DFT results

1. O vacancy whose neighbors include 2 N in place of 2 O, near the interface of a-HfO2 on a-In3GaZn2O8, at a depth of 0.5 Å in amorphous In3GaZn2O8 from interface 1: r²SCAN (remark: one site in one model; a metastable level in HSE06; the glass itself may hold the carrier; the defect moves or rebonds away from this site; a nearby site is lower; a lower state of another sort isn't counted; includes a wider rearrangement of the stack; the same calculation in HSE06 missed its lab check) defect level (+4/+3) above E_V of a-In3GaZn2O8 0.76 eV
2. In vacancy in the vicinity of the a-In3GaZn2O8/a-Al2O3 interface, at a depth of 2.3 Å in amorphous In3GaZn2O8 from interface 1: TASK (remark: one site in one model; the glass itself may hold the carrier; includes a wider rearrangement of the stack; the same calculation in HSE06 missed its lab check) defect level (0/-1) above E_V of a-In3GaZn2O8 0.50 eV, defect level (-1/-3) above E_V of a-In3GaZn2O8 0.87 eV